We ran r2SCAN on an O atom (bonded to 4 In; 3.40 Å from the defect) at interstitial H (charge +1; as a hydroxyl; nearest metals Zn at 2.5 Å, Zn at 2.5 Å, In at 2.7 Å, In at 2.9 Å and Zn at 3.1 Å) in amorphous In-Zn mixed oxide with a molar In-to-Zn ratio of 1:2 (remark: such values missed their lab check; a learned potential made the glass; includes a lasting rearrangement of the glass; the sign means little, as η is near 1) and found that its NQCC C_Q for ¹⁷O is -1.95 MHz and its quadrupole asymmetry parameter η is 0.90.
When an O vacancy with added 2 H near the interface of amorphous Al2O3 on β-Ga2O3(-201) (1.1 Å into the β-Ga2O3 from interface 1) is calculated with HSE06 (remark: one site in one model; the passivant doesn't stay bonded at the defect; includes a wider rearrangement of the stack; not checked against measurements), the binding energy (positive if bound) relative to 2 separate atoms of interstitial H 4.3 Å into the β-Ga2O3 (Fermi level at the VBM of β-Ga2O3) is 0.37 eV and the binding energy (positive if bound) relative to 2 separate atoms of interstitial H 4.3 Å into the β-Ga2O3 (Fermi level at mid-gap of β-Ga2O3) is 0.37 eV.